bare Co(0001) surface, O atom (bonded to C, and to Co of the surface; one of 2 alike) of intact adsorbed tricarbonyl(1,3-cyclohexadiene)ruthenium, θ = 1.19 nm⁻²; PBEsol ΔSCF on r2SCAN+rVV10 geometries (remark: not checked against measurements); core-level O 1s binding-energy shift (relative to O bonded to C in gaseous Ru(chd)(CO)3, after adding the adsorbate-free surface's work function) -3.16 eV
TiBaO₃ [P4mm, tetragonal], tetragonal perovskite, (010)[101] shear, other stresses relaxed; DFT (r2SCAN) (remark: in r2SCAN the structure is unstable, or nearly so, even before it's strained; the structure may change to another form before the highest stress); E_strain at shear strain γ = 31.5% 205.2 meV atom⁻¹; E_strain at shear strain γ = 35% 235.4 meV atom⁻¹; E_strain at shear strain γ = 35.9% 243.2 meV atom⁻¹